First-principles data

[SOGGA] Hf4Zr3Ti3Rh2 (space group R-3m): energy of formation = -0.25 eV/atom
[MACE-MPA-0+D3(BJ) (machine-learned potential)] Ba3Lu2O6 (space group I4/mmm, tetragonal): energy of formation = -3.26 eV/atom
[DFT (PBEsol)] Cu2HfS3 (space group C2/m, monoclinic): energy of formation = -0.92 eV/atom
[HSE06+D3(BJ)] Te6As7P (space group Pm, monoclinic) (remark: doubtful: it includes the strain energy of another functional's geometry): energy of formation = 0.10 eV/atom
[r2SCAN+SOC] Pt3Te8 (space group R-3, rhombohedral) (remark: doubtful: it includes the strain energy of another functional's geometry): energy of formation = -0.23 eV/atom
[r2SCAN-L] Mg3Hf2TiPd6 (space group Cmmm): energy of formation = -0.63 eV/atom
[DFT (r2SCAN)] YTiCu2Pd4 (space group Pmm2, orthorhombic): energy of formation = -0.54 eV/atom
[hybrid DFT (HSE06)] PdAg4Zn5 (space group P4/mmm, tetragonal) (remark: doubtful: it includes the strain energy of another functional's geometry): energy of formation = -0.19 eV/atom
[MS0] Sc2Ag2Cr3WO16 (space group P-4m2, tetragonal) (remark: doubtful: it includes the strain energy of another functional's geometry): energy of formation = -1.96 eV/atom
[hybrid DFT (HSE06)] Mg2Zn3SSe4 (space group Imm2): energy of formation = -1.10 eV/atom
[rVV10] Ba6GaBi2 (space group P-62m, hexagonal) (remark: doubtful: it includes the strain energy of another functional's geometry): energy of formation = -0.62 eV/atom
[PET-OMat-S (machine-learned potential)] V3CrAl5 (space group Imm2, orthorhombic): energy of formation = -0.13 eV/atom
[DFT (r2SCAN)] Y6BiSe5 (space group C2/m, monoclinic): energy of formation = -1.86 eV/atom
[DFT (PBEsol)] Y2NiP (space group Amm2): energy of formation = -1.03 eV/atom
[DFT (LDA)] Cs2Mg2Zn6As3P3 (space group C2, monoclinic) (remark: doubtful: it includes the strain energy of another functional's geometry): energy of formation = -0.39 eV/atom
[hybrid DFT (HSE06)] CoPtCuAl5 (space group P4mm, tetragonal) (remark: doubtful: it includes the strain energy of another functional's geometry): energy of formation = -0.46 eV/atom